DFT results

With HSE06 hybrid DFT, we obtain for SrAgAl6 (space group P4/mmm) a calculated band gap of 0.00 eV.
Calculations on Te4AsP3I4 (space group P3m1, no. 156) with LDA+SOC (remark: doubtful: it includes the strain energy of another functional's geometry) yield an energy of mixing from TeAsI and TePI in the P3m1 structure of 1.904 meV/atom.